DFT results

* amorphous InGaZnO4, O atom (of a hydroxyl; neighbours Ga at 1.88 Å (which has 4 O), Zn at 2.10 Å (5 O), Zn at 2.23 Å (5 O); H at 0.973 Å; 0.97 Å from the defect) at interstitial H (charge +1; as a hydroxyl; nearest metals Ga at 2.4 Å, Zn at 2.5 Å, Zn at 2.7 Å, Zn at 2.8 Å and Ga at 2.9 Å), 1 eV broadening, energy scale calibrated to ZnO's measured peak: r²SCAN with half a core hole (remark: such values missed their lab check; a learned potential made the glass; includes a lasting rearrangement of the glass) onset of the O K-edge absorption (where the cross-section reaches 0.25 Mb) 534.48 eV, centroid of the O K-edge absorption (over 528 to 548 eV) 540.21 eV, peak energy of the O K-edge absorption (1st of 2 peaks) 537.9 eV, peak energy of the O K-edge absorption (2nd of 2 peaks) 546.8 eV